Task: estimate the PBEsol on r2SCAN+rVV10 geometries result for Y-for-Hf substitution at the (010)-plane 180° ferroelectric domain wall in o-phase (Pca2_1) Hf0.5Zr0.5O2 (in-register polar layers, tetragonal pattern unchanged, c-axis alternating cation layers, biaxial strain -2% normal to the polar axis, defect charge -1, non-polar parent-cell position (0, 0, 0), 1 defect/53 Å² of wall, oxygen not leaving its cation tetrahedron as the wall moves) (remark: not checked against measurements; the wall slides freely from some places; uncorrected for its images' field, which can attract the wall).
Answer: overall DW propagation barrier across the defect site (easier direction) 0.452 eV and overall migration barrier of the domain wall past the defect in the harder direction 0.526 eV

Q: What does r2SCAN on r2SCAN+rVV10 geometries give for an Mg_Zn–Mg_Zn complex at the 180° (21-30) DW in wurtzite-phase ZnO (stepped IDB* (a kink each 2½ cells), propagating through movement of those kinks, net defect charge 0, defect coordinates (0.333, 0.667, 0) and (-0.667, -0.333, 0) referred to the cell of the nonpolar parent phase, one defect in each 89 Å² of wall) (remark: not checked against measurements)?
A: The overall DW propagation barrier across the defect site (easier direction) is 0.516 eV, the overall migration barrier of the domain wall past the defect in the harder direction is 0.516 eV and the domain-wall motion barrier without the defect, for the same wall area is 0.486 eV.